When N_O in low-density a-InGaZnO$_{4}$ (5.24 g/cm³) (O site with Ga, Zn and In neighbors at 1.91, 1.95 and 2.17 Å in the pristine host, Fermi level at the CBM, relative to ½N$_{2}$ and ½O$_{2}$) is calculated with DFT-r2SCAN (remark: a learned potential made the glass; not checked against measurements, and a related check on crystals missed; a single hole may be bound too weakly; one site in one model), the formation energy at charge 0 is 4.37 eV.
We ran r²SCAN+rVV10 on a free-standing (-201) film of 6 cation layers cut from β (C2/m) Ga2O3 (indexed on a 12.2 × 3.0 × 5.8 Å cell, bare) (remark: not checked against measurements) and found that its mean effective coordination number CN_eff for cation plane 1 from the top surface and its counterpart from the bottom surface is 4.6, its mean effective coordination number CN_eff for cation plane 2 from the top surface and its counterpart from the bottom surface is 4.7 and its mean effective coordination number CN_eff for cation plane 3 from the top surface and its counterpart from the bottom surface is 4.9.
When Nb substituting for Al (NbAl) in sapphire (aluminum(III) oxide) is calculated with DFT-r2SCAN (remark: the spin is unsure), the unpaired electron number in the q = +2 state is 0.0, the unpaired electron number in the q = +1 state is 1, the unpaired electron number in the q = 0 state is 2, the unpaired electron number in the q = -1 state is 3, the local magnetic moment on the Nb atom in charge state +1, within its PAW sphere is 0.78 Bohr magnetons and the local magnetic moment on the Nb atom in charge state 0, within its PAW sphere is 1.52 Bohr magnetons.
We ran r²SCAN-D4/SMD//B3LYP-D4 on the wet-etch step in which aqueous OH⁻ breaks the Si-Sn bond of the SiGeSn cluster model SiH$_{3}$-SnH$_{3}$ (explicit solvation by 3 further H2O, 1 mol dm⁻³ etchant, by an associative mechanism) (remark: this method missed its lab check; the change with temperature is unreliable) and found that its log10 of the Eyring rate constant per bond (s⁻¹) at 80 °C and 1 M etchant is 3.7.